## loss of one H atom from adsorbed SiHI2 to the surface, forming SiI2* and H*, on Si-terminated MoSi2(112) in the tetragonal phase
rev-vdW-DF2 results
Si-H distance in the transition state (breaking bond): 1.61 Å
magnitude of the transition state's imaginary frequency (rigid slab): 26 cm-1
net Bader charge on the adsorbate in the transition state: -0.30 e
zero-point correction to the forward barrier: -0.05 eV

## an O vacancy near the interface of orthorhombic Hf0.5Zr0.5O2(100) on amorphous Al2O3, 0.0 Å into the amorphous Al2O3 from interface 1, at a site bonded to 2 Al + 1 Hf + 1 Zr
HISS results
remark: one site in one model; a lower structure may be missing; the same calculation in HSE06 missed its lab check
transition level above valence band of orthorhombic Hf0.5Zr0.5O2 (+2/+1): 4.88 eV

## gas-phase reaction Ir(MeCp)(chd) + H2O → Ir(OH)(chd) + MeCpH, chd: 1,3-cyclohexadiene
ωB97M-V//PBE0-D3(BJ) results
remark: not checked against measurements; the saddle lies below the separated products; the barrier from the reactants' complex may be much higher
activation enthalpy at 298 K (one step, from separated reactants): 167.1 kJ/mol
Gibbs energy of activation at 298 K and 1 bar (one step, from separated reactants): 212 kJ/mol
Gibbs energy of activation at 500 K and 1 bar (one step, from separated reactants): 244 kJ/mol
Gibbs energy of activation at 700 K and 1 bar (one step, from separated reactants): 276 kJ/mol

## amorphous InGaZnO4, In atom (bonded to 6 O; 3.62 Å from the defect) at an O vacancy holding one H (charge +1; as H on metal; the missing O was bonded to 2 Ga and 1 Zn; nearest metals Ga at 1.8 Å, Zn at 2.0 Å, Ga at 2.8 Å, Zn at 3.2 Å and In at 3.3 Å)
LAK on r2SCAN geometries results
remark: such values missed their lab check, which had only other elements; a learned potential made the glass
quadrupole coupling C_Q of ¹¹⁵In: -235 MHz

## WOI4 adsorbed on Si-terminated tetragonal WSi2(112)
r2SCAN+rVV10//rev-vdW-DF2 results
remark: the same calculation in rev-vdW-DF2 missed its lab check; the surface itself rearranges; some starts fell apart, so it may be short-lived
adsorption energy (negative if bound): -4.11 eV
formation energy (against W(s), HI(g), H2O(g) and H2(g)): -5.14 eV

## (111)-oriented silicon passivated with one hydrogen atom on each topmost atom, ordered monolayer of the alkene C14H28 (Si-H* + R-CH=CH2 → Si-CH2CH2R*, R = dodecyl)
rev-vdW-DF2 results
remark: this kind of calculation missed its lab check
packing density with the lowest energy per molecule (out of 3.13, 3.91 and 5.21): 3.91 molecules/nm²

## electron-impact ion-pair formation from gas-phase SiH2(OH)2 giving SiH(OH)2⁺ and H⁻
PBE0-D3(BJ)//ωB97X-D3(BJ) results
remark: not checked against measurements
thermochemical threshold energy at 0 K: 10.17 eV

## transition state of the gas-phase protolysis Ir(C2H4)2Cp + N2H4 → Ir(NH2NH)(C2H4)2 + CpH, singlet PES
ωB97X-D3(BJ) results
Ir-C distance (breaking bond): 2.27 Å
Ir-C Mayer bond order (breaking bond): 0.91
H-N distance (breaking bond): 1.54 Å
H-N Mayer bond order (breaking bond): 0.21
Ir-N distance (forming bond): 2.05 Å
Ir-N Mayer bond order (forming bond): 0.72

## parallel-stacked bilayer MoS2 at the midpoint of the sliding path from AbA BcB to AbA CaC, stacking read from the bottom up, capitals denote anions, electrostatically doped in a symmetric double-gate geometry, carrier temperature 300 K, ions clamped
rev-vdW-DF2 results
remark: not checked against measurements
electronic free energy relative to AbA BcB stacking with 3×10¹³ electrons per cm²: 16.14 meV per unit cell

## Cu (Fm-3m), substitutional Mn dopant (Mn_Cu)
r2SCAN + defect scattering theory results
remark: the functionals differ widely
residual resistivity in the dilute limit: 2.54 μΩ cm per at.%

## appearance of H⁺ from gaseous GeH3(NCO) under electron impact (co-products: GeH2(NCO) + 2 e⁻)
r2SCAN-D4//ωB97X-D3(BJ) results
remark: not checked against measurements
thermochemical threshold energy at 0 K: 16.99 eV

## intermediate species in the vapor-phase ligand exchange of RhCl(CO)2 with SiH2Cl2 producing RhH(CO)2 and SiHCl3, singlet, with only the breaking Rh–Cl and forming Rh–H bonds present among the reacting bonds
ωB97X-D3(BJ) results
Rh-Cl distance (bond that the reaction breaks): 2.32 Å
Rh-Cl Mayer bond order (bond that the reaction breaks): 0.92
Si-H distance (bond that the reaction breaks): 2.00 Å
Si-H Mayer bond order (bond that the reaction breaks): 0.22
Rh-H distance (bond that the reaction forms): 1.57 Å
Rh-H Mayer bond order (bond that the reaction forms): 0.74